* Co2Ni4Pt3 (C2/m), (001) surface, 11.1 Å thin film: DFT-HSE06 (remark: doubtful: it includes the strain energy of another functional's geometry) surface formation energy 1.6 J/m²
* Au2Ni4Si7 (C2/m), (001) surface, 7.5 Å thin film: r2SCAN+SOC (remark: doubtful: it includes the strain energy of another functional's geometry) surface formation energy 2.0 J/m²
* ScAl2 (P63/mmc), (10-10) surface, 9.2 Å film: r2SCAN+rVV10 surface formation energy 1.6 J/m²
* NiRh4 (Immm), (001) surface, 19.7 Å thin film: DFT-PBEsol surface formation energy 2.8 J/m²
* SrTe (P63/mmc), (10-10) surface, 11.9 Å film: DFT-r2SCAN surface formation energy 0.5 J/m²
* beta-plumbic oxide, (001) surface, 3.4 Å thin film: optPBE-vdW (remark: doubtful: it includes the strain energy of another functional's geometry) surface formation energy 0.9 J/m²
* NbTa10 (C2/m), (001) surface, 7.1 Å thin film: SevenNet-l3i5 (machine-learned potential) surface formation energy 2.3 J/m²
* Al2SbBi (I-42d), (110) surface, 8.8 Å film: DFT-PBEsol surface formation energy 0.5 J/m²
* BaGePd (P2_13), (001) surface, 6.7 Å thin film: r2SCAN+D3(BJ) surface formation energy 1.0 J/m²
* BaAuO2 (R-3m), (10-10) surface, 10.9 Å film: DFT-r2SCAN surface formation energy 0.6 J/m²
* rubidium metavanadate (Pbcm), (010) surface, 5.7 Å thin film: BLYP (remark: doubtful: it includes the strain energy of another functional's geometry) surface formation energy 0.2 J/m²
* MoPd12 (Im-3), (001) surface, 7.3 Å thin film: DFT-PBEsol surface formation energy 2.0 J/m²